Computed values

Within DFT (r2SCAN), the (110) face of LaSb (P4/mmm) (film thickness 17.5 Å) (remark: doubtful) is found to have an electronic density of states near the Fermi level (within about 0.2 eV) of 0.377 states/eV per atom. IrCu2O5 (C2/c) was studied in HSE12, where its electronic density of states near the Fermi level (within about 0.4 eV) equals 0.299 states/eV per atom. Within SevenNet-0 (machine-learned potential), a C dopant on an O site in BaLaO (P4/nmm) (on 1 of 8 sublattice sites) (remark: doubtful: it relaxed to a cell whose proportions differ from the given one's by over 8%) is found to have an energy of substitution of 6.68 eV. Within rVV10, the neutral Se vacancy (site 1 of 2) in Pt$_{2}$S$_{2}$SeTe (Cm) (36-atom supercell, elemental reference states) is found to have a formation energy of 1.67 eV. Within DD-r2SCANH, neutral interstitial Mg in Cd$_{4}$Mg$_{2}$S$_{5}$Se (Cm) (supercell size: 36 atoms) is found to have a theoretical HOMO-LUMO energy gap ΔE$_{HL}$ of 0.964 eV and a maximum spin magnetic moment on a single atom of 0.000 μ_B. The neutral Y vacancy in AlN$_{6}$Sc$_{4}$Y (P3m1) (supercell size: 48 atoms) was studied in OFR2 (remark: doubtful: the moment doesn't fit the electron count, so bands are partly filled on this k-mesh), where its net spin magnetization integrated over the cell equals 1.367 μ_B and its maximum spin magnetic moment on a single atom equals 0.131 μ_B. Within v2-sregTM, LaRhNiSnSb (P4/nmm) is found to have an electronic density of states near the Fermi level (within about 0.4 eV) of 0.585 states/eV per atom. Al$_{2}$AsBP$_{2}$ (I-4m2) was studied in PET-OMAD-S+D3(BJ) (machine-learned potential), where its VRH shear modulus G equals 47.54 GPa, its polycrystalline Young's modulus (Hill) equals 123.2 GPa, its elastic stiffness coefficient c$_{11}$ equals 161.7 GPa, its elastic stiffness coefficient c$_{12}$ equals 51.09 GPa, its elastic stiffness coefficient c$_{13}$ equals 75.69 GPa and its elastic stiffness coefficient c$_{33}$ equals 180.9 GPa.